Computed values

Within HSE06-D3(BJ)//r²SCAN+rVV10, the etch step (*O)3SiF + CH3F(g) → (*O)2SiF2 + *OCH3 (CH3F breaking the Si-O back bond) on non-crystalline SiO₂ bearing 4.1 fluorine atoms per nm² (at the Si that starts bonded to F at 1.56, O at 1.61, O at 1.62 and O at 1.64 Å, whose 1.61 Å bond breaks, 1.45 nm² cell) (remark: r2SCAN+rVV10 missed its lab check on barriers; one patch of a glass that a learned potential made; one site of one small amorphous model; other bonds change too; the surface is metastable, as it has a lower form) is found to have an Ea (from the adsorbed state) of 2.91 eV, a transition-state energy relative to the separated reactants of 2.60 eV, a backward barrier from a reaction intermediate of 1.89 eV and an overall forward barrier (maximum energy rise between any two states in reaction order) of 2.91 eV.